## Sn2SeS (P21/m)
r2SCAN+rVV10 results
cell volume per atom: 25.9 Å³/atom

## TlPO<sub>4</sub> (I-4, tetragonal)
r2SCAN results
formation enthalpy: -1.68 eV/atom

## Ba2BiScO6 (Fm-3m)
r2SCAN results
ε<sub>∞</sub> (r2SCAN): 4.64

## Nb5SiB3 (I4/mcm)
PBE results
net spin moment: 0.00 μ_B/atom

## scrutinyite-type SnO<sub>2</sub>
r2SCAN results
mass density: 7.03 g/cm3
cohesive energy: 4.83 eV/atom
lab value: SnO2 (P42/mnm): density = 6.95 g/cm³ (298 K), cohesive energy = 1381.1 kJ/mol, or 4.7714 eV per atom (enthalpy of atomisation at 298.15 K)

## SOCl<sub>3</sub> (P1, triclinic)
r2SCAN+D4 results
cell volume per atom: 26.3 Å³/atom

## BaSiF6 (F-43m)
PBE results
net spin moment: 0.00 μ_B/atom

## BeSiO<sub>2</sub>(OH)<sub>2</sub> (P2<sub>1</sub>, monoclinic)
r2SCAN+rVV10 results
mass density: 2.32 g/cm3
cohesive energy: 5.34 eV/atom

## GeAs (P6<sub>3</sub>/mmc, hexagonal)
optB86b-vdW results
mass density: 5.21 g/cm3
DOS at the Fermi level: 0.11 per eV per atom
lab value: GeAs (tetragonal high-pressure phase (distorted NaCl), quenched, I4mm): density = 6.1 g/cm³ (X-ray density)

## AuTiF<sub>6</sub> (Cmmm, orthorhombic)
r2SCAN results
cell volume per atom: 15.0 Å³/atom

## U<sub>3</sub>P<sub>2</sub>S<sub>4</sub> (Pmmn, orthorhombic)
r2SCAN results
exothermicity of the reaction with ice: 1.35 eV per molecule

## Rb<sub>6</sub>NaO<sub>2</sub>I (Fm-3m, cubic)
r2SCAN+rVV10 results
cell volume per atom: 35.9 Å³/atom

## tetragonal Fe<sub>3</sub>B (I-4, tetragonal)
r2SCAN results
net spin moment: 1.82 μ_B/atom

## LaAu2Ga2 (P4/nmm), no spin
r2SCAN results
formation enthalpy: -0.76 eV/atom

## VMoO5 (Cc)
r2SCAN results
mass density: 4.92 g/cm3
E<sub>hull</sub> (compound itself excluded from the hull): 54 meV per atom
cohesive energy: 5.77 eV/atom

## RhPd (P6<sub>3</sub>/mmc, hexagonal), non-spin-polarized
r2SCAN results
cell volume per atom: 14.3 Å³/atom